Calculated properties

Compound & System & Theory & Remark & Stable charge with the Fermi level at the VBM of monoclinic HfO2 [e] & Stable charge with the Fermi level at the CBM of monoclinic HfO2 [e] \\
\hline
Al on Hf's site near the interface of monoclinic HfO2(001) on amorphous SiO2 & 0.6 Å into the monoclinic HfO2 from interface 2, at a site bonded to 7 O & HSE06 & one site in one model; shallow levels aren't counted & 1 & -1 \\